Computed values

monoclinic AlGaO3 was studied in r²SCAN, where its modulus of elasticity in shear equals 94 GPa and its elastic modulus equals 244 GPa.
Within r²SCAN, monoclinic barium tungsten boride (BaW4B4) in C2/m is found to have a modulus of elasticity in shear of 44 GPa and an elastic modulus of 109 GPa.
Within r²SCAN, orthorhombic scandium germanide (ScGe3) in Cmcm is found to have a modulus of elasticity in shear of 61 GPa and an elastic modulus of 149 GPa.
In4ZrS8 in R3m was studied in r2SCAN+rVV10, where its modulus of elasticity in shear equals 24 GPa and its elastic modulus equals 63 GPa.
triclinic Ge7Si25 in P1 was studied in r²SCAN, where its modulus of elasticity in shear equals 66 GPa and its elastic modulus equals 160 GPa.
hexagonal CuAu6Al2 intermetallic in P-62m was studied in r²SCAN, where its modulus of elasticity in shear equals 29 GPa and its elastic modulus equals 82 GPa.
Within r²SCAN, orthorhombic tungsten rhenium gallium silicide (WRe2Ga3Si3) in Pmmn is found to have a modulus of elasticity in shear of 152 GPa and an elastic modulus of 369 GPa.
orthorhombic barium tantalum oxide (Ba2Ta2O7) in Immm was studied in r²SCAN, where its modulus of elasticity in shear equals 73 GPa and its elastic modulus equals 184 GPa.
Within r²SCAN, tetragonal BiNi5Si in I4/mmm is found to have a modulus of elasticity in shear of 68 GPa and an elastic modulus of 175 GPa.
Within r²SCAN, rhombohedral lanthanum magnesium nickel oxide (La2MgNiO6) in R-3 is found to have a modulus of elasticity in shear of 76 GPa and an elastic modulus of 198 GPa.
Within r²SCAN, rhombohedral titanium niobium arsenide (Ti13Nb3As12) in R3 is found to have a modulus of elasticity in shear of 75 GPa and an elastic modulus of 192 GPa.
Within r²SCAN, HoZnPO in P63mc is found to have a modulus of elasticity in shear of 65 GPa and an elastic modulus of 163 GPa.